DFT results

Calculations on the reaction CHC(C)O* → CC(C)O* + H* on Mo(111) with harmonic transition-state theory on optB88-vdW//rev-vdW-DF2 (remark: the same calculation in rev-vdW-DF2 missed its lab check on barriers) yield a log10 of the forward rate constant in s⁻¹ (200 °C) of 0.6, a log10 of the forward rate constant in s⁻¹ (300 °C) of 2.8, a log10 of the forward rate constant in s⁻¹ (400 °C) of 4.3 and a log10 of the backward rate constant in s⁻¹ (300 °C, per site at unit coverages) of 5.1. Calculations on the reaction Ru(dmbd)(CO)3* → Ru(CH3C(CH2)C(CH2)CH2)(CO)3* + H* on Al-terminated RuAl(100) precovered with 14.9 Al per nm² (1.61 nm² cell, dmbd: 2,3-dimethylbutadiene) with rev-vdW-DF2 (remark: this method missed its lab check on clean surfaces' barriers; the layer is metastable; DFT didn't follow the whole path) yield an energy of the transition state relative to the gas-phase reactant of -0.66 eV and an energy of the transition state less that on the clean surface, both relative to the gas of -0.16 eV. Calculations on a 6-atom Ag cluster on bare TiN(111), ending in Ti (lowest form found, unreacted with the surface) with r²SCAN+rVV10 (remark: this method missed its lab check; a larger cell may hold a lower, longer shape; the program warned about an electronic state; the slab's magnetism may be an artefact) yield a binding energy per atom against isolated adatoms (positive if bound) of 0.20 eV and an energy to detach one atom as an isolated adatom of 0.29 eV. With r²SCAN+rVV10, we obtain for monoclinic P21/c HfO2 with 6.25% cation-site Mg doping and 3.12% of O sites vacant for charge compensation (film constrained in plane to the (111) net of the polar phase, biaxially strained by 0%, own lowest-energy orientation, alloy modeled by one Hf30Mg2O62 SQS) (remark: the monoclinic phase is strongly distorted) a mean Born effective charge of Mg of 2.25 e, a mean Born effective charge of Hf of 5.11 e and a mean Born effective charge of O of -2.55 e. Calculations on gaseous butyrolactone⁺ (doublet, cation of: γ-butyrolactone) with ωB97X-D3(BJ) yield a highest Hirshfeld spin population on one O atom of 0.79, a Hirshfeld spin population on the C atom that bears no H of 0.05, a lowest Hirshfeld spin population on one CH2 group of 0.00 and a highest Hirshfeld spin population on one CH2 group of 0.09. With LDA, we obtain for Zn0.67Mg0.33O (wurtzite), Ga content 12.5% of cation sites, compensating cation vacancies 6.25% of cation sites (0 GPa, Zn23Mg16Ga6O48 quasirandom supercell, single configuration) (remark: not checked against measurements) a lattice constant a of 3.217 Å and a lattice constant c of 5.040 Å. With PBE0-D3(BJ)//ωB97X-D3(BJ), we obtain for the gas-phase dissociative ionization e⁻ + SnH3Ph → SnH2Ph + H⁺ + 2 e⁻ (remark: not checked against measurements) a thermochemical threshold energy at 0 K of 16.69 eV. Calculations on rock-salt SnAs [Fm-3m] with r²SCAN (remark: not checked against measurements) yield a ballistic conductance per area (across the (001) plane) of 0.689 ×10¹⁵ S/m², a ballistic conductance per area (across the (110) plane) of 0.792 ×10¹⁵ S/m², a ballistic conductance per area (across the (111) plane) of 0.838 ×10¹⁵ S/m² and a ballistic conductance per area (mean over all planes) of 0.779 ×10¹⁵ S/m².